Calculated properties

Al₄AgCo₂ in R3̄m, magnetic ordering: ferromagnetic; r2SCAN-L; density of states within about 0.4 eV of the Fermi level: 0.521 states/eV per atom; spin polarisation near the Fermi level: -27.30 %; largest spin moment on one atom: 0.770 μB
Pd₁₂NbZrSb₂ in I4/mmm, +1.6% [100] uniaxial strain; HSE06 hybrid DFT; density of states within about 0.4 eV of the Fermi level: 0.358 states/eV per atom
Ta₄BaS₆ in P4/mmm; vdW-DF3-opt2; density of states within about 0.4 eV of the Fermi level: 0.319 states/eV per atom
ScLa₂Te in Cmme; DFT (PBEsol); density of states within about 0.4 eV of the Fermi level: 1.331 states/eV per atom